| formula | space group | case | method | result |
|---|---|---|---|---|
| Cu2VTeS3 | Cm | +1.5% biaxial strain in the (001) plane | r2SCAN+D3(BJ) | lowest optical-branch frequency at the BZ center (negative for an imaginary mode) 78.22 1/cm |
| Mo4Se3 | R-3m | - | DFT (LDA) | lowest optical-branch frequency at the BZ center (negative for an imaginary mode) -32.07 1/cm |
| K3TaSeTe3 | R3m | +0.8% uniaxial strain along [1-100] | MACE-MPA-0 (machine-learned potential) | lowest optical-branch frequency at the BZ center (negative for an imaginary mode) 44.15 1/cm |
| cubic PbRhZrLi | #216 | - | DFT (LDA) | lowest optical-branch frequency at the BZ center (negative for an imaginary mode) 151.8 1/cm |
| ZnHfO3 | Pnma | - | DFT (r2SCAN) | lowest optical-branch frequency at the BZ center (negative for an imaginary mode) -39.76 1/cm; average ε∞ 4.596; orientationally averaged refractive index in the long-wavelength limit 2.144 |
| HfZrPtS6 | P3m1 | +2.25% biaxial strain in the (0001) plane, other dimensions held | HSE06+D3(BJ) | lowest optical-branch frequency at the BZ center (negative for an imaginary mode) 26.41 1/cm |
| tetragonal NiRu2Y3 | #123 | - | hybrid DFT (HSE06) | lowest optical-branch frequency at the BZ center (negative for an imaginary mode) 64.23 1/cm |
| tetragonal PbZnAg2S4 | #82 | -0.5% (001) biaxial strain | DFT-PBEsol | lowest optical-branch frequency at the BZ center (negative for an imaginary mode) 33.90 1/cm |
| antiperovskite Co4N | - | +0.8% (001) biaxial strain | DFT (r2SCAN) | lowest optical-branch frequency at the BZ center (negative for an imaginary mode) 131.4 1/cm |
| Al2Tl2OSe3 | P3m1 | - | DFT (r2SCAN) | lowest optical-branch frequency at the BZ center (negative for an imaginary mode) -168.6 1/cm |
| Ca3Sn2O7 | Cmmm | - | DFT-PBEsol | lowest optical-branch frequency at the BZ center (negative for an imaginary mode) -164.2 1/cm; average ε∞ 4.295; orientationally averaged refractive index in the long-wavelength limit 2.072 |
| HfIrGa5 | P4/mmm | - | DFT-PBEsol | lowest optical-branch frequency at the BZ center (negative for an imaginary mode) 77.99 1/cm; basal-plane resistivity due to electron-phonon scattering at 300 K 23.23 μΩ-cm; phonon-limited resistivity along the c axis at 300 K 57.00 μΩ-cm; EPC constant λ 0.777; 300 K electron mean free path 4.443 nm |